First-principles data

Compound; Space group; Functional; Remark; net magnetic moment μ [Bohr magnetons per atom]
Sr2P2S6; P21/c, no. 14; r²SCANh; -; 0.00
CaGe3Se4; Pm; HSEsol; -; 0.00
Ti5NbC5; Cm; r²SCAN+rVV10; -; 0.00
SrIrIn2; Cmcm; r²SCAN+rVV10; -; 0.00
Cu2SnTeSe2; Cmc21, no. 36; r²SCAN+rVV10; -; 0.00
Ga3AsTe2Se; Cm, no. 8; rev-vdW-DF2; -; 0.00
BaMgCrF7; P21/c, no. 14; r²SCAN+U; the magnetic order is undecided; 0.30
CaSnF4; P4/nmm; r²SCAN; -; 0.00
NbPd6In; P4/mmm, no. 123; r²SCAN; -; 0.00
ScZnGe; P63/mmc, no. 194; r²SCAN; -; 0.00
Pr2Ga2Ge; Immm; r²SCAN; 4f moments left out; 0.15
Ba2SrTi3O9; Cmm2, no. 35; r²SCAN; -; 0.00
Cd2SiO5; Imm2, no. 44; r²SCAN; -; 0.00
RbCaZrF7; Cmcm, no. 63; r²SCAN; -; 0.00
CsCr2Te4; P2/m, no. 10; r²SCAN; the magnetic order is undecided; 0.80
Hf2CN; R-3m; r²SCAN; -; 0.00
Ti5Ga3O; P63/mcm, no. 193; r²SCAN; the magnetic order is undecided; 0.00
MoTe2; P21/m; vdW-DF3-opt2; -; 0.00
LiN; Immm, no. 71; MS2; -; 0.00
Ruddlesden–Popper Ba3Zr2O7; -; B3LYP; -; 0.00
MoRh2; Pnma, no. 62; r²SCAN; -; 0.00
Ag2ZnSnS4; I-42m; r²SCAN; -; 0.00
CdGeO3 ilmenite; R-3; rev-vdW-DF2; -; 0.00
ScCuSi; P-62m, no. 189; r²SCAN; -; 0.00